| Compound | Space group | Case | Theory | Remark | Result |
|---|---|---|---|---|---|
| (0001)-oriented 1T-NbTe$_{2}$ surface | - | - | r²SCAN+rVV10 | - | surface energy per unit area 0.20 J/m^2 |
| Cu$_{2}$Mg(PO$_{4}$)$_{2}$ | P1, triclinic | - | r²SCAN+U | - | total magnetic moment per atom 0.00 μ_B/atom |
| NdBiO$_{2}$Br$_{2}$ | P4/nmm, tetragonal | - | HSE | 4f levels left out | theoretical direct gap E$_{g}$^dir 3.59 eV |
| Ta3Al2C | P4132 | (221) surface | r²SCAN | - | surface energy per unit area 2.55 J/m^2 |
| Pr$_{7}$Pt$_{3}$ | P6$_{3}$mc, hexagonal | - | r²SCAN | - | modulus of rigidity 16 GPa; Young's modulus 45 GPa |
| orthorhombic antiperovskite Ca$_{3}$AsN | - | - | r²SCAN+rVV10 | - | r2SCAN-BTE phonon thermal conductivity at 300 K, maximised over all directions 2.44 W/m-K |
| Ba$_{4}$Nb$_{2}$O$_{9}$ | P6$_{3}$/m, hexagonal | - | HSE | without LO-TO splitting | highest Γ-point phonon frequency 809 cm^-1 |
| Ag$_{2}$ZnMnO$_{4}$ | P2/m, monoclinic | - | r²SCAN+U | - | theoretical direct gap E$_{g}$^dir 0.87 eV |